Computed values

[PET-MAD-S 1.6 (machine-learned potential)] LaHS₂ (space group No. 11): enthalpy of formation = -1.67 eV atom⁻¹
[PET-MAD-S 1.6 (machine-learned potential)] Rh2PdAl (space group I4/mmm): enthalpy of formation = -0.45 eV atom⁻¹
[DFT (PBEsol)] Ti₂SnCGe₂ (space group No. 119): enthalpy of formation = 0.10 eV atom⁻¹
[LAK] Ga₃AgAs₂Te₂ (space group No. 115) (remark: doubtful: it includes the strain energy of another functional's geometry): enthalpy of formation = -0.38 eV atom⁻¹
[rVV10] SnTlSe₃ (space group No. 162): enthalpy of formation = -0.15 eV atom⁻¹
[optB86b-vdW] CdSnSeTe (space group No. 31) (remark: doubtful: it includes the strain energy of another functional's geometry): enthalpy of formation = -0.37 eV atom⁻¹
[DFT (LDA)] SnCaAs₂ (space group No. 122): enthalpy of formation = -0.48 eV atom⁻¹
[DFT (LDA)] In3SbTe2 (space group P-3m1): enthalpy of formation = -0.24 eV atom⁻¹
[r2SCAN+D3(BJ)-ATM] BiCa₂ScO₆ (space group No. 146): enthalpy of formation = -2.71 eV atom⁻¹
[mBEEF] SnAu₂Ba₂ (space group No. 71) (remark: doubtful: it includes the strain energy of another functional's geometry): enthalpy of formation = -0.84 eV atom⁻¹
[DFT (LDA)] NiRh₂MgC (space group No. 123): enthalpy of formation = -0.26 eV atom⁻¹
[PET-OMat-S+D3(BJ) (machine-learned potential)] AuSCl (space group No. 2): enthalpy of formation = -0.31 eV atom⁻¹